First-principles data

We ran HISS+SOC on trigonal Cs2SiH6(11-20) surface (#164) (8.6 Å film) and found that its ionization potential (IP) is 4.77 eV.

When the (11-20) surface of Ga2Al2N3P (R3m) (8.2 Å film) is calculated with r²SCAN, the ionization potential (IP) is 4.72 eV.

We ran HSE06 on stannite-type Cu2HgGeTe4(100) surface (12.3 Å film) and found that its ionization potential (IP) is 4.96 eV.

We ran TASK on tetragonal Al2SbBi(110) surface (#122) (17.7 Å film) and found that its ionization potential (IP) is 4.79 eV.

We ran SCAN+rVV10 on the (100) surface of BeZnS2 (Pna21) (9.3 Å film) and found that its ionization potential (IP) is 6.49 eV.

We ran r²SCAN on monoclinic Na2UO3(010) surface (#12) (5.1 Å film) and found that its ionization potential (IP) is 2.45 eV.

We ran LDA on monoclinic K2HOBr(010) surface (#11) (4.2 Å film) and found that its ionization potential (IP) is 5.21 eV.

When rhombohedral In5N2As2Sb(11-20) surface (#160) (6.0 Å film) is calculated with PBEsol, the ionization potential (IP) is 4.67 eV.